Q: What does r2SCAN + transition-state theory give for an O vacancy holding two H in amorphous InGaZnO4 (cooled at 3 K/ps) (mean over sites) (remark: a learned potential made the glass; not checked against measurements; only 4 of 8 sites gave a value; in r2SCAN it would probably ionise first at some sites)?
A: The log10 of the lowest-barrier hop's rate per second (charge 0, from two H on metals to one H on metal and a hydroxyl, at 100 °C) is -2.6, the log10 of the lowest-barrier hop's rate per second (charge 0, from two H on metals to one H on metal and a hydroxyl, at 250 °C) is 1.9 and the log10 of the lowest-barrier hop's rate per second (charge 0, from two H on metals to one H on metal and a hydroxyl, at 400 °C) is 4.4.